Calculated properties

r2SCAN, harmonic predicts that gallium orthotantalate (Cmmm, orthorhombic) (element: Ta) has a r2SCAN rms vibrational amplitude of Ta per Cartesian direction at 298 K of 0.068 Å. r2SCAN predicts that Li3TlO2 (R-3m) has a r2SCAN electronic dielectric constant of 5.38. r2SCAN+U+V gives KMn₂ScS₄ (P3̄m1, trigonal) (element: Mn) an average U value from linear response theory with r²SCAN of 5.48 eV and an average metal–ligand intersite Hubbard V from linear response (r2SCAN) of 0.39 eV. HSE06 predicts that LiNbVO₃ (P6₃mc, hexagonal) has a calculated E_g^dir of 1.27 eV.